First-principles data

GGA-PBEsol predicts that monoclinic Fe3CoNi4 in C2/m (in the unit cell of Fe3CoPd4) has a mean distance to the nearest neighbour of 2.613 Å and a mean distance from the Ni site to its 12 nearest neighbours of 2.643 Å. HSE predicts that Cs3KPd2H4 in Amm2 has a calculated smallest direct gap of 1.798 eV.